First-principles data

Formula & Symmetry & System & Theory & Remark & Result \\
\hline
antifluorite dilithium sulfide & - & under biaxial strain of +3.6% in the (110) plane, other dimensions fixed & PBE & - & strain energy per atom 11.15 meV per atom; mean in-plane stress σ$_{∥}$ (positive = tensile) 3.171 GPa \\
Pb$_{2}$AlNbO$_{6}$ & P4/mmm & +1% (100) biaxial strain & PET-OMAD-S (machine-learned potential) & - & strain energy per atom 2.504 meV per atom; mean in-plane stress σ$_{∥}$ (positive = tensile) 3.249 GPa \\
δ-molybdenum mononitride & P6$_{3}$mc & +1.2% (0001) biaxial strain & PET-MAD-S 1.6 (machine-learned potential) & - & strain energy per atom 3.738 meV per atom; mean in-plane stress σ$_{∥}$ (positive = tensile) 4.852 GPa \\
MnOsPtGa & R3m & +4.5% [0001] uniaxial strain, lateral dimensions fixed & PET-OMat-S (machine-learned potential) & - & strain energy per atom 27.11 meV per atom; σ$_{uniaxial}$ (tensile > 0) 12.55 GPa \\
Ru$_{2}$Rh$_{3}$Co$_{3}$ & P3m1 & under biaxial strain of +3% in the (0001) plane, other dimensions fixed & PBEsol & doubtful & strain energy per atom 41.19 meV per atom \\
GeSi9 & R3m & +1% uniaxial strain along [1-100] & SevenNet-0 (machine-learned potential) & - & strain energy per atom 0.772 meV per atom; σ$_{uniaxial}$ (tensile > 0) 1.190 GPa \\
Cd3SSeTe & Imm2 & +2% biaxial strain in the (001) plane & r2SCAN+D4 & - & strain energy per atom 2.643 meV per atom; mean in-plane stress σ$_{∥}$ (positive = tensile) 0.780 GPa \\
Cr$_{3}$FeO$_{6}$ & R3 & -1% (0001) biaxial strain & MACE-MPA-0 (machine-learned potential) & - & strain energy per atom 1.366 meV per atom; mean in-plane stress σ$_{∥}$ (positive = tensile) -2.313 GPa \\
Fe$_{3}$NiB$_{4}$ & Imm2 & -2% strain applied along the [001] axis & MACE-MPA-0 (machine-learned potential) & - & strain energy per atom 3.489 meV per atom; σ$_{uniaxial}$ (tensile > 0) -7.118 GPa \\
ordered Sn$_{1.5}$Ge$_{1.5}$N$_{4}$ & P-6 & under biaxial strain of -3% in the (0001) plane, other dimensions fixed & SevenNet-l3i5 (machine-learned potential) & - & strain energy per atom 20.59 meV per atom; mean in-plane stress σ$_{∥}$ (positive = tensile) -7.337 GPa \\
FeB-type hafnium monosilicide & - & +2% [100] uniaxial strain, lateral dimensions fixed & MACE-MPA-0 (machine-learned potential) & - & strain energy per atom 5.269 meV per atom; σ$_{uniaxial}$ (tensile > 0) 4.804 GPa \\
GeSi$_{2}$N$_{4}$ & Cc & -3% [001] uniaxial strain, lateral dimensions fixed & GFN1-xTB (tight binding) & - & strain energy per atom 10.88 meV per atom; σ$_{uniaxial}$ (tensile > 0) -10.91 GPa \\
HFeSe$_{2}$ & Pnnm & +4.5% (100) biaxial strain & MACE-MPA-0 (machine-learned potential) & - & strain energy per atom 19.81 meV per atom; mean in-plane stress σ$_{∥}$ (positive = tensile) 4.311 GPa \\
InP (indium monophosphide) & - & -1% strain applied along the [110] axis & GFN1-xTB (tight binding) & - & strain energy per atom 0.590 meV per atom; σ$_{uniaxial}$ (tensile > 0) -0.724 GPa \\
TiCoNiSi6 & P3m1 & +2% uniaxial strain along [1-100], other dimensions held & SevenNet-0 (machine-learned potential) & - & strain energy per atom 3.511 meV per atom; σ$_{uniaxial}$ (tensile > 0) 3.856 GPa \\
SnGeSi6 & Amm2 & +0.8% uniaxial strain along [010] & PBE & - & strain energy per atom 0.592 meV per atom; σ$_{uniaxial}$ (tensile > 0) 1.047 GPa \\
LaLuO$_{3}$ (lanthanum lutetium oxide) & P3m1 & +2% [0001] uniaxial strain, lateral dimensions fixed & r²SCAN & - & strain energy per atom 2.212 meV per atom; σ$_{uniaxial}$ (tensile > 0) 2.998 GPa \\
Cd$_{2}$ZnSeTe$_{2}$ & P3m1 & -1.6% (10-10) biaxial strain & PET-OMAD-S (machine-learned potential) & - & strain energy per atom 3.431 meV per atom; mean in-plane stress σ$_{∥}$ (positive = tensile) -1.142 GPa \\
Li$_{2}$NbBiO$_{6}$ & R3 & +2.4% (0001) biaxial strain & MACE-MPA-0 (machine-learned potential) & - & strain energy per atom 6.779 meV per atom; mean in-plane stress σ$_{∥}$ (positive = tensile) 3.481 GPa \\
AlAs (aluminium arsenide) & - & -3% strain applied along the [111] axis & MACE-MPA-0 (machine-learned potential) & - & strain energy per atom 8.111 meV per atom; σ$_{uniaxial}$ (tensile > 0) -3.649 GPa \\
InTe (indium(II) telluride) & I4/mcm & +2% (001) biaxial strain & LDA & - & strain energy per atom 3.487 meV per atom; mean in-plane stress σ$_{∥}$ (positive = tensile) 0.925 GPa \\
FeCoNi & Amm2 & +1.5% biaxial strain in the (001) plane & MACE-MPA-0 (machine-learned potential) & - & strain energy per atom 4.824 meV per atom; mean in-plane stress σ$_{∥}$ (positive = tensile) 4.366 GPa \\
FeCo3 & P4/mmm & +1% biaxial strain in the (100) plane & MEAM (force field) & - & strain energy per atom 2.969 meV per atom; mean in-plane stress σ$_{∥}$ (positive = tensile) 3.892 GPa \\
ordered CuIn$_{0.5}$Ga$_{0.5}$Se$_{2}$ & I-4 & under biaxial strain of +3% in the (100) plane, other dimensions fixed & CHGNet 0.3.0 (machine-learned potential) & - & strain energy per atom 14.52 meV per atom; mean in-plane stress σ$_{∥}$ (positive = tensile) 3.042 GPa \\
TiTaSiGe & Pmmm & +2% uniaxial strain along [100] & PET-OMAD-S (machine-learned potential) & - & strain energy per atom 1.431 meV per atom; σ$_{uniaxial}$ (tensile > 0) 1.046 GPa \\
Ti2S3O & Amm2 & -1.6% uniaxial strain along [010] & PET-OMat-S (machine-learned potential) & - & strain energy per atom 2.619 meV per atom; σ$_{uniaxial}$ (tensile > 0) -3.165 GPa \\
ordered AlTa$_{0.5}$Nb$_{0.5}$O$_{4}$ & Cm & -3% strain applied along the [010] axis & PBEsol & - & strain energy per atom 10.25 meV per atom; σ$_{uniaxial}$ (tensile > 0) -9.031 GPa \\
HfSSe & - & nanosheet, biaxially strained in plane by +1.6% & LDA & - & strain energy per atom 5.130 meV per atom; average in-plane stress σ$_{2D}$ (+ tensile, − compressive) 1.441 N/m \\
h-MgO & P63/mmc & +1.5% uniaxial strain along [0001] & rigid-ion Morse (force field) & - & strain energy per atom 1.481 meV per atom; σ$_{uniaxial}$ (tensile > 0) 2.733 GPa \\
InSe & I4/mcm & -1% uniaxial strain along [001] & rev-vdW-DF2 & - & strain energy per atom 0.551 meV per atom; σ$_{uniaxial}$ (tensile > 0) -0.623 GPa \\
MoTi$_4$CN$_4$ & Imm2 & +0.75% [010] uniaxial strain & SevenNet-0 (machine-learned potential) & - & strain energy per atom 0.800 meV per atom; σ$_{uniaxial}$ (tensile > 0) 3.463 GPa \\
Ti$_{2}$C (dititanium carbide) & Fd-3m & -0.5% (001) biaxial strain & GFN1-xTB (tight binding) & - & strain energy per atom 0.395 meV per atom; mean in-plane stress σ$_{∥}$ (positive = tensile) -1.536 GPa \\